First-principles data

Compound	Symmetry	System	Theory	Remark	Result
BaPt2	Fd-3m	-	OFR2	-	E_form -0.83 eV per atom
Ba2LaRuO6	P-1	-0.5% biaxial strain in the (100) plane	rev-vdW-DF2	not the ground state	magnetization M 0.30 μ_B/atom
CoTeI	Pmmn	-	rVV10	without LO-TO splitting	top zone-centre optical mode 231 cm⁻¹
ZrTi2O6	Cm	at 10 GPa	GGA-PBEsol	-	static k value 31.5
FePt2Cu	P4/mmm	-	PBEsol+SOC	-	magnetization M 0.87 μ_B/atom
BaGeAs2O8	C2/m	-3% biaxial strain in the (001) plane	r²SCAN	-	lattice parameter a 7.864 Å; lattice parameter b 5.164 Å; lattice constant c 7.957 Å; ρ 5.038 g/cc; shortest center-to-vertex distance in the Ge coordination polyhedron 1.829 Å; largest Ge–ligand distance in the first coordination shell 1.887 Å
Ti2MoAu	P4/mmm	-	HSE	-	lowest zone-center optical phonon frequency (negative if imaginary) 116.0 cm⁻¹
BaMgB2O5	C2	-	GGA-PBEsol	-	volume 12.9 Å³ per atom
SrZn2O3	Immm	-	r²SCAN	-	static k value 21.4
Mg3AlB8	P6/mmm	-	MACE-MPA-0 (machine-learned potential)	-	lowest zone-center optical phonon frequency (negative if imaginary) 107.4 cm⁻¹
Al2TeSeAt2	P-1	-	DFT-LDA	-	volume 34.1 Å³ per atom
Na3AsSe4	I-43m	-	r²SCAN	-	E_form -0.85 eV per atom
zinc-blende GaSb	F-43m	+2.4% biaxial strain in the (111) plane	GGA-PBEsol	-	volume 29.6 Å³ per atom
Pb2Zn2S3Te	Pm	-	MACE-MPA-0 (machine-learned potential)	-	bulk modulus B 38 GPa
NbW5Ta2	I4/mmm	-	HSE	-	lowest zone-center optical phonon frequency (negative if imaginary) 148.1 cm⁻¹
Nb2FePtSn2	I-42d	+1.5% biaxial strain in the (100) plane	r2SCANh	-	computed energy band gap 1.17 eV
AuSnAs	R3m	-	PBEsol+D3	-	E_form 0.13 eV per atom
RaBi2O6	P-31m	-	DFT-LDA	-	average ε∞ 4.242; zero-frequency electronic refractive index (directional average) 2.060
Pb5SnTe6	C2/m	-	rev-vdW-DF2	-	volume 35.4 Å³ per atom
InAl5P6	C222	-	GFN1-xTB (tight binding)	-	G_Hill 33.16 GPa; Young's modulus E in the Hill approximation 85.88 GPa; Poisson's ratio (Voigt–Reuss–Hill average) 0.295; Vickers hardness (empirical model) 5.007 GPa; speed of sound (longitudinal, polycrystalline) 6.497 km/s; S-wave velocity of the polycrystalline material 3.503 km/s
Ta2V2CN	P3m1	-	SOGGA	-	volume 12.0 Å³ per atom
Sc2InN3	P-3m1	+0.5% uniaxial strain along [0001]	G0W0+BSE	-	refractive index at λ = 589 nm from the Bethe–Salpeter equation 3.123
Sn5GeSi4C2	Cm	+2% biaxial strain in the (001) plane	r²SCAN	-	largest Ge–ligand distance in the first coordination shell 2.199 Å; out-of-plane strain ε⊥ for the (001) orientation -0.785 %
Zr4Mo4Al3Ga	Amm2	+2.4% biaxial strain in the (001) plane	r2SCAN+SOC	doubtful	strain energy 19.01 meV per atom